First-principles data

With LAK, we obtain for Zn5S3SeTe (Imm2, No. 44) (-1% equibiaxial strain in (001)) an elastic strain energy of 1.122 meV/atom and a mean in-plane stress σ_∥ (positive = tensile) of -0.852 GPa.

Calculations on an atomically thin sheet of BiSb3Se2Te4 (+1% uniaxial strain along the shortest lattice vector) with GGA-PBEsol yield an elastic strain energy of 0.590 meV/atom and a uniaxial stress as force per unit width (positive for tension) of 0.628 N/m.

With GFN1-xTB (tight binding), we obtain for In2GaN3 (P3m1) (-4.5% biaxial strain in the (0001) plane, other dimensions held) an elastic strain energy of 41.74 meV/atom and a mean in-plane stress σ_∥ (positive = tensile) of -10.44 GPa.

Calculations on Ga4Al2P5As (Cm, No. 8) (-2% equibiaxial strain in (001)) with PET-MAD-S 1.6 (machine-learned potential) yield an elastic strain energy of 8.358 meV/atom and a mean in-plane stress σ_∥ (positive = tensile) of -3.263 GPa.

Calculations on FeCoNi (P2/m, No. 10) (+1.6% uniaxial strain parallel to [001]) with EAM (force field) yield an elastic strain energy of 2.221 meV/atom and a tension-positive uniaxial stress of 3.914 GPa.

With SevenNet-0 (machine-learned potential), we obtain for BaNi2GeAs (C2/m, No. 12) (+2% uniaxial strain parallel to [010]) an elastic strain energy of 1.781 meV/atom and a tension-positive uniaxial stress of 1.457 GPa.

Calculations on tetragonal perovskite BaTiO3 (+0.75% equibiaxial strain in (001)) with rigid-ion Morse (force field) (remark: doubtful) yield an elastic strain energy of 0.909 meV/atom and a mean in-plane stress σ_∥ (positive = tensile) of 1.503 GPa.

With GGA-PBEsol, we obtain for Sb2SeTe2 (C2/m, No. 12) (+1.5% equibiaxial strain in (001)) an elastic strain energy of 2.142 meV/atom and a mean in-plane stress σ_∥ (positive = tensile) of 0.786 GPa.

Calculations on baddeleyite-type HfO2 (under biaxial strain of -1.5% in the (100) plane, other dimensions fixed) with MACE-MPA-0 (machine-learned potential) yield an elastic strain energy of 8.436 meV/atom and a mean in-plane stress σ_∥ (positive = tensile) of -7.924 GPa.

Calculations on GeSi3O8 (C2/m, No. 12) (+2.4% equibiaxial strain in (001)) with GGA-PBEsol (remark: doubtful) yield an elastic strain energy of 15.02 meV/atom.

With EAM (force field), we obtain for Ta2W3 (Fmmm, No. 69) (+1.2% equibiaxial strain in (010)) an elastic strain energy of 6.294 meV/atom and a mean in-plane stress σ_∥ (positive = tensile) of 4.950 GPa.

With rev-vdW-DF2, we obtain for GeBi2Sb2Te7 (P-3m1, No. 164) (+1.5% equibiaxial strain in (0001)) an elastic strain energy of 2.800 meV/atom and a mean in-plane stress σ_∥ (positive = tensile) of 0.985 GPa.

With GGA-PBE, we obtain for an atomically thin sheet of Ti2Se3S (biaxially strained in plane by +3%) an elastic strain energy of 18.10 meV/atom and an average in-plane stress (tensile positive) of 2.667 N/m.

Calculations on Nb4As3P (C2) (+1.6% biaxial strain in the (010) plane, other dimensions held) with GGA-PBEsol yield an elastic strain energy of 11.54 meV/atom and a mean in-plane stress σ_∥ (positive = tensile) of 6.900 GPa.

Calculations on W6Ag (Fmmm, No. 69) (-0.8% equibiaxial strain in (100)) with GGA-PBE (remark: doubtful) yield an elastic strain energy of 2.549 meV/atom.

Calculations on orthorhombic Co2P (-2.25% uniaxial strain parallel to [001]) with SevenNet-0 (machine-learned potential) yield an elastic strain energy of 3.061 meV/atom and a tension-positive uniaxial stress of -4.132 GPa.

Calculations on Ca2ZnO3 (Immm, No. 71) (+2.4% equibiaxial strain in (001)) with GGA-PBE yield an elastic strain energy of 10.27 meV/atom and a mean in-plane stress σ_∥ (positive = tensile) of 5.404 GPa.

Calculations on CrSi2-type TaGe2 (+3% uniaxial strain parallel to [0001]) with GGA-PBEsol (remark: doubtful) yield an elastic strain energy of 16.54 meV/atom.

With GGA-PBEsol, we obtain for YInN2 (P4/nmm) (+1.5% biaxial strain in the (001) plane, other dimensions held) an elastic strain energy of 6.277 meV/atom and a mean in-plane stress σ_∥ (positive = tensile) of 5.062 GPa.

With PET-MAD-S 1.6 (machine-learned potential), we obtain for LaPd3Se4 (Pm-3n, No. 223) (+0.75% equibiaxial strain in (110)) an elastic strain energy of 0.996 meV/atom and a mean in-plane stress σ_∥ (positive = tensile) of 0.924 GPa.

With GGA-PBEsol, we obtain for sinoite (Si2N2O) (-2.4% equibiaxial strain in (001)) an elastic strain energy of 13.40 meV/atom and a mean in-plane stress σ_∥ (positive = tensile) of -6.955 GPa.

Calculations on RuVO4 (P2_1/c, No. 14) (-1% equibiaxial strain in (001)) with PET-OMAD-S (machine-learned potential) yield an elastic strain energy of 2.853 meV/atom and a mean in-plane stress σ_∥ (positive = tensile) of -5.043 GPa.

Calculations on Hf4CoCu (C2/m, No. 12) (+1.5% uniaxial strain parallel to [010]) with MACE-MPA-0 (machine-learned potential) yield an elastic strain energy of 1.911 meV/atom and a tension-positive uniaxial stress of 2.233 GPa.

With PET-OMAD-S+D3(BJ) (machine-learned potential), we obtain for an atomically thin sheet of As4P3I3 (biaxially strained in plane by +2%) an elastic strain energy of 2.539 meV/atom and an average in-plane stress (tensile positive) of 0.515 N/m.

With PW91, we obtain for rock-salt ZnO (+2% uniaxial strain parallel to [110]) an elastic strain energy of 1.764 meV/atom and a tension-positive uniaxial stress of 3.265 GPa.

With GGA-PBEsol, we obtain for CdZn2S3 (Imm2, No. 44) (under biaxial strain of +1% in the (100) plane, other dimensions fixed) an elastic strain energy of 2.477 meV/atom and a mean in-plane stress σ_∥ (positive = tensile) of 1.673 GPa.

Calculations on TiAl (P-6m2, No. 187) (-2% equibiaxial strain in (0001)) with EAM (force field) yield an elastic strain energy of 7.426 meV/atom and a mean in-plane stress σ_∥ (positive = tensile) of -3.647 GPa.

Calculations on CoAg2Cu (Ama2, No. 40) (+1% uniaxial strain parallel to [010]) with EAM (force field) yield an elastic strain energy of 0.476 meV/atom and a tension-positive uniaxial stress of 1.039 GPa.

With PET-OMAD-S+D3(BJ) (machine-learned potential), we obtain for ZrSnS4 (P2/m) (+2% uniaxial strain along [001], other dimensions held) an elastic strain energy of 2.898 meV/atom and a tension-positive uniaxial stress of 2.197 GPa.

With PET-OMat-S (machine-learned potential), we obtain for Pd3Ni3GeSi2 (P-6, No. 174) (+0.8% equibiaxial strain in (0001)) an elastic strain energy of 0.817 meV/atom and a mean in-plane stress σ_∥ (positive = tensile) of 1.216 GPa.

Calculations on layered α-LiAlO2 (-2.4% equibiaxial strain in (0001)) with GGA-PBEsol yield an elastic strain energy of 15.77 meV/atom and a mean in-plane stress σ_∥ (positive = tensile) of -13.15 GPa.

Calculations on a sheet of PbTiCl3I3 (-1.6% biaxial strain in its plane) with PET-MAD-S 1.6 (machine-learned potential) yield an elastic strain energy of 1.347 meV/atom and an average in-plane stress (tensile positive) of -0.233 N/m.